DFT results

TiCdO3 in Pna2_1, (111) slab by r²SCAN+rVV10 → E_surf 1.5 J/m^2
Li8As2Se in Immm by r²SCAN+rVV10 → heat of formation -0.9 eV per atom
Nb4BaO6 in P4/mmm by r²SCAN → theoretical band gap 0.0 eV
ZnHg2Te3 in Cc by r²SCAN → minimum site-exchange energy of two unlike atoms 0.05 eV
ZrLi2Rb2Se4 in C222 by r²SCAN+rVV10 → elongation ratio of the Wulff shape 1.06, flatness of the Wulff construction 1.25, surface area fraction of the dominant form on the equilibrium crystal shape 37 %, surface energy weighted by Wulff facet area fractions 0.36 J/m^2, ΔE_f (5 nm particle) -1.409 eV per atom, degree of sphericity of the equilibrium crystal habit 0.885
ScTi2Co3 in P4/mmm, (111) surface by r²SCAN → vacuum work function 3.7 eV
La2Sr2O5 in C2/c by r²SCAN → mean atomic volume 17 Å3/atom
CoNi3Si4 in Pm, (010) surface by r²SCAN → r2SCAN molecular adsorption energy of NH3 -0.93 eV
GaIn7As8 in F-43m by HSE06+D3 → theoretical energy gap including spin-orbit interaction 0.46 eV, ρ 5.74 g/cm^3, decomposition energy ΔE_d (compound minus competing phases) 12 meV atom⁻¹
MgCu2GeSe4 in I-42m by a search for surface states (r²SCAN) → theoretical extension of empty surface states into the gap from the conduction band edge 0.00 eV, theoretical band gap narrowing due to occupied surface states 0.00 eV, theoretical energy range of the band gap covered by surface states 0.00 eV
IrRe in P-6m2 by r²SCAN → ρ 21.92 g/cm^3, decomposition energy ΔE_d (compound minus competing phases) 107 meV atom⁻¹, E_coh 7.54 eV per atom, electronic density of states at the Fermi level N(E_F) 0.64 per eV per atom
Al3InAs4 in P-43m, (331) slab by r²SCAN+rVV10 (remark: may be polar) → E_surf 1.1 J/m^2
SnPbS2 in Pmc2_1 by vdW-DF3-opt2 → mean atomic volume 25 Å3/atom
Na2ICl in R-3m by r²SCAN → modulus of elasticity in shear 13 GPa, Young's modulus 31 GPa
WNbB2 in Amm2, (015) slab by r²SCAN → E_surf 3.2 J/m^2
Sc5SbTe4 in R-3m, (01-12) slab by r²SCAN (remark: on (01−12), next to Sc) → E_a(H2* dissociation, r2SCAN) 0.13 eV, H2 dissociation TS energy (r2SCAN) -0.11 eV, H2 dissociated-state energy with the fragments next to each other (r2SCAN meta-GGA) -0.50 eV
RuDySr2O6 in C2/m, (11-1) slab by band alignment (HSE06, as a correction to r²SCAN+rVV10) (remark: from the mean of two faces 1.0 eV apart; about 1.5 eV less on a face of like energy; 4f levels left out) → conduction-band discontinuity with respect to InP (HSE06 hybrid functional, lowest-energy surface) 1.36 eV
BiSr2SbO6 in R-3, (11-20) slab, on: anion by r²SCAN → anion-site hydrogen adsorption energy ΔE_ads -0.14 eV
Bi2Sc3P in P-3m1 by r²SCAN → magnetization M 0.0 μB per atom
Sc15W16SbN48 in R3 by r²SCANh → magnetization M 0.0 μB per atom
Zn5Cu2Rh in P4/mmm by r²SCAN+rVV10 → surface energy weighted by Wulff facet area fractions 1.54 J/m^2, flatness of the Wulff construction 1, elongation ratio of the Wulff shape 1, degree of sphericity of the equilibrium crystal habit 0.93, ΔE_f (5 nm particle) -0.064 eV per atom
Ru4Nb3Mg in I4/mmm by r²SCAN → ρ 9.53 g/cm^3, decomposition energy ΔE_d (compound minus competing phases) -17 meV atom⁻¹, E_coh 6.14 eV per atom, electronic density of states at the Fermi level N(E_F) 0.41 per eV per atom
stannite InZn2CuS4 in I-42m, point defect Cr(In) by the study of a defect (r²SCAN, along one configuration coordinate) → full width at half-maximum (FWHM) of the defect-related PL band at room temperature 0.32 eV, Huang–Rhys parameter S of the defect center 10.0
Zr2Be2Zn in Cmmm, (010) surface by the study of adsorption in BEEF-vdW (on RPBE's structures) → standard deviation of the hydrogen adsorption energy over the BEEF-vdW ensemble 0.07 eV
D03 CoFe3, point defect Be(i) by r²SCAN → binding energy of an extra beryllium atom to the host lattice -3.07 eV, change in cell volume induced by one extra beryllium atom 11.9 Å³, change in total cell magnetisation on addition of one beryllium atom -0.29 Bohr magnetons
LaIrIn4 in Pmma by r²SCAN → heat of formation -0.5 eV per atom
hafnon (HfSiO4) by r²SCAN0 → magnetization M 0.0 μB per atom
Nb4PdCo2Se12 in C2/m, (20-1) slab, no spin by r²SCAN+rVV10 → E_surf 0.2 J/m^2
IrTe2 in C2/m by r²SCAN+rVV10 → modulus of elasticity in shear 55 GPa, Young's modulus 141 GPa
ScSe2S in Cmcm by optB86b-vdW → theoretical band gap 0.0 eV
RbHf2As3O12 in R-3c by r²SCAN → mean atomic volume 16 Å3/atom
AgGaO2 in Pna21, (320) surface by r²SCAN (remark: may be polar) → E_surf 1.0 J/m^2